Task: estimate the r²SCAN+rVV10 result for Ta 5-mer on Si(111) with a complete CH3 termination of one CH3 on every top Si atom (lowest form found, unreacted with the surface) (remark: this method missed its lab check; includes a change of depth between the clusters; rests on an intact structure that is metastable against reacting with the surface).
Answer: energy to split into adsorbed clusters of 3 and 2 atoms 7.32 eV

Task: estimate the r²SCAN+rVV10 result for a 5-atom Nb cluster on bare GaN(10-10) (lowest form found, unreacted with the surface) (remark: this method missed its lab check; a larger cell may hold a lower, longer shape; rests on an intact structure that is metastable against reacting with the surface).
Answer: energy to split into adsorbed clusters of 3 and 2 atoms 1.77 eV

Task: estimate the r²SCAN+rVV10 result for tantalum cluster (n = 5) on a monolayer MoTe2 support (lowest form found, unreacted with the surface) (remark: this method missed its lab check; rests on an intact structure that is metastable against reacting with the surface).
Answer: energy to split into adsorbed clusters of 3 and 2 atoms 5.71 eV